First-principles data

The initial uptake of tricarbonyl(trimethylenemethane)ruthenium with no inhibitor on amorphous WO3 with 4.1 OH per nm² (a model of tungsten's native oxide) versus amorphous SiO2 with 4.1 OH per nm² (precursor at 10 Pa) was studied in transition-state theory on optB88-vdW//r2SCAN+rVV10 (no better than guessing on published processes) (remark: r2SCAN+rVV10 missed its lab check on sticking probabilities; first steps on ideal surfaces, not a film's selectivity; one patch of a glass that a learned potential made; the limits are for a further step that takes 1 s or no time; the reference surface relaxed to a lower form; the slab has a lower form; this approach missed its lab check on selectivity), where its lower limit of log10 of the uptake rate on oxidised W over that on SiO2 at 250 °C equals -3.0, its lower limit of log10 of the uptake rate on oxidised W over that on SiO2 at 350 °C equals -4.5, its upper limit of log10 of the uptake rate on oxidised W over that on SiO2 at 250 °C equals 1.1 and its upper limit of log10 of the uptake rate on oxidised W over that on SiO2 at 350 °C equals 3.2.